Computed values

Compound  Space group  System  Functional  Remark  Result
zinc-blende AlAs  F-43m  vacancy of As next to interstitial H, charge +2, atom: Al with 3 As at 2.39 to 2.40 Å, 2.9 Å from the defect  DFT-r2SCAN  -  ground-state q_Bader(Al) 1.90 e; defect-induced change in the Bader charge on aluminum -0.09 e
a-Ga-Zn-O (cation ratio Ga:Zn = 2:1)  -  O atom (bonded to 1 Ga and 2 Zn; 2.82 Å from the defect) at an O vacancy (charge +2; the missing O was bonded to 2 Ga and 1 Zn; nearest metals Ga at 1.8 Å, Zn at 2.3 Å, Ga at 2.4 Å, Ga at 3.1 Å and Ga at 3.1 Å)  DFT-r2SCAN  such values missed their lab check; a learned potential made the glass  NQCC C_Q for ¹⁷O 4.37 MHz; quadrupole asymmetry parameter η 0.64
H-terminated Si(100)-(2×1), one H per dimer atom  -  etch step (*Si)2(*SiH)SiCl + Cl2(g) → (*Si)(*SiH)SiCl2 + *SiCl (Cl2 breaking the Si-Si back bond), 1.18 nm^2 surface supercell  rev-vdW-DF2//r2SCAN+rVV10  not checked against measurements  reaction energy from the separated reactants to the product -1.78 eV
amorphous Ga-Zn oxide (Ga:Zn = 1:2)  -  O atom (bonded to 1 Ga and 3 Zn at 1.89 to 2.09 Å) (the 3rd highest in coupling of 3 such), defect-free, quenched sample 5  HSE06 on r2SCAN geometries  such values missed their lab check; a learned potential made the glass  NQCC C_Q for ¹⁷O -1.05 MHz
diamond(111) surface with a full monolayer of H, one per top C atom  -  etch step (*C)3CH + CH3(g) → (*C)3C• + CH4(g) (CH3• taking H), supercell cross-section 0.88 nm²  HSE06-D3(BJ)//r2SCAN+rVV10 with a CCSD(T) cluster correction  not checked against measurements  ΔE_ads prior to reaction (< 0 when bound) -0.11 eV; overall reaction energy (isolated reactants to isolated products) -0.16 eV; final-state energy relative to the separated reactants (products still adsorbed) -0.31 eV; energy required to desorb the volatile reaction product 0.14 eV
rutile tin dioxide  -  Pd_Sn defect, charge +1, spin 1/2, about C2v symmetry, nucleus: Sn with 6 O at 2.06 to 2.13 Å, 4.84 Å from the atom with the most spin  PBEsol on HSE06 geometries  -  N↑ − N↓ in the atom's Voronoi cell 0.000 electrons
the reaction H2* → 2 H* on Al/Rh-terminated RhAl(110) precovered with 13.8 H per nm²  -  1.01 nm² cell  rev-vdW-DF2  this method missed its lab check on clean surfaces' barriers; getting through the layer probably has a higher barrier  E_a from the adsorbed reactant 0.15 eV; reverse barrier referenced to the products adsorbed separately 0.20 eV; E_a,app (from the gas-phase reactant) 0.09 eV
ferroelectric t-PbZr₀.₅Ti₀.₅O₃(001) (P4mm) between (001)-oriented palladium plates with no voltage across them  -  16 cation planes thick, ending in (Zr,Ti)O2 below and PbO above, ordered alloy, fcc Pd strained to fit the film, single domain, polarized toward the top interface  LDA on r2SCAN+rVV10 geometries  not checked against measurements; sensitive to the k-mesh; sensitive to spin  out-of-plane electric field in the film (negative when opposite to the polarization) 0.8 MV/cm
the aqueous cleavage of the Si-Sb bond of Si(OH)3-SbH2 (a cluster model of antimony-doped silicon) by water  -  3 further explicit waters, in pure water, associative path  r2SCAN-D4/SMD//B3LYP-D4  this method missed its lab check  Gibbs free energy barrier at 25 °C (largest rise from the reactants or any preceding minimum) 57.0 kJ/mol; log10(k_Eyring/s⁻¹) per bond at 25 °C in pure water 2.8
WC  P-6m2  WC-type structure, in biaxial tension in (10-10), equal strains in the plane, free along its normal  RPBE  past the first instability in r2SCAN  in-plane Cauchy stress (σ_1 + σ_2)/2 under 12% biaxial strain 60.1 GPa; in-plane Cauchy stress (σ_1 + σ_2)/2 under 14% biaxial strain 62.8 GPa; in-plane Cauchy stress (σ_1 + σ_2)/2 under 16% biaxial strain 63.2 GPa; in-plane Cauchy stress (σ_1 + σ_2)/2 under 17% biaxial strain 62.9 GPa; in-plane Cauchy stress (σ_1 + σ_2)/2 under 18% biaxial strain 59.3 GPa
surface-hydroxylated (0001) α-Al₂O₃ (areal density of bridging OH = 15.3 nm⁻²)  -  O atom (in a molecule with no bond to the surface; bonded to C; one of 6 alike) of intact adsorbed dicobalt hexacarbonyl tert-butylacetylene, adsorbed at an areal density of 0.73/nm²  r2SCAN+rVV10  -  O-C bond distance 1.14 Å; height relative to the topmost heavy atom of the surface before adsorption 2.9 Å
Pt₂Si (diplatinum silicide)  I4/mmm, no. 139  free-standing [100] NW (diameter 0.45 nm), 4 atoms per unit cell, composition Pt₂Si₂, T = 300 K, transport along the wire axis  DFT-r2SCAN  not checked against measurements; gapped, so only thermal carriers conduct and the value is very unsure  ballistic conductance 0.678 G₀; conductance per unit cross-section in the ballistic limit 0.335 ×10¹⁵ S/m²; ballistic conductance per area normalized to the bulk value 0.674; fraction of bulk conductivity at the same constant scattering time 0.238
polar o-HfO₂ with 12.5% of the cations replaced by Ce  -  (111)-oriented film at 0% epitaxial strain, biaxial, one Hf₂₈Ce₄O₆₄ special quasirandom structure, uniform switching through the t-phase  DFT-r2SCAN  not checked against measurements  polarization switching barrier 62.0 meV per formula unit; reaction energy of polarization switching, E_final − E_initial, without dopant rearrangement 3.5 meV per formula unit; P_s along c (ΔP/2) 46.8 μC/cm2
4H-silicon carbide  P6₃mc, no. 186  defect pair of a vanadium-for-silicon substitution and a phosphorus-for-silicon substitution, 4H polytype, charge +1, spin 1/2, on the quasi-cubic site of Si and the quasi-cubic site of Si, about C1 symmetry, nucleus: Si with 4 C at 1.87 to 1.89 Å, 3.1 Å from the atom with the most spin  PBEsol on HSE06 geometries  the isotropic part lacks core polarization  Fermi-contact hyperfine coupling a for silicon-29 -34.8 MHz; ²⁹Si anisotropic hyperfine parameter b (with A∥ = a + 2b) -2.27 MHz
α-Ga2O3 (R-3c) with Mo on 3.12% of the Ga sites (1.3×10²¹ cm⁻³)  -  periodic array of neutral dopants, at the undoped r2SCAN lattice, site symmetry 3  DFT-r2SCAN  not checked against measurements  ⟨d_NN⟩ around Mo 2.086 Å; shortest Mo nearest-neighbor distance 2.062 Å; maximum Mo–ligand bond length 2.110 Å; Mo off-centering distance 0.05 Å; total magnetic moment per dopant 3 μB; average nearest-neighbor distance of the replaced atom in the undoped crystal 1.999 Å
bixbyite In2O3  Ia-3  Al on In's site, charge +1, C2 symmetry, local vibrational mode: the 2nd highest of 2, mostly of atoms other than the defect's Al, in a phonon gap  DFT-r2SCAN  may lie within the host's longitudinal optical band  KE(O)/KE(mode) for O at 1.93 Å from defect Al (higher ratio of 2 such atoms) 0.30; kinetic energy distribution (KED) fraction for the more weakly contributing of 2 O atoms located 1.93 Å from the defect Al 0.28; KE(O)/KE(mode) for O at 2.00 Å from defect Al (higher ratio of 2 such atoms) 0.04; KE(O)/KE(mode) for O at 1.99 Å from defect Al (higher ratio of 2 such atoms) 0.04; kinetic energy distribution (KED) fraction for the more weakly contributing of 2 O atoms located 1.99 Å from the defect Al 0.04; kinetic energy distribution (KED) fraction for the more weakly contributing of 2 O atoms located 2.00 Å from the defect Al 0.04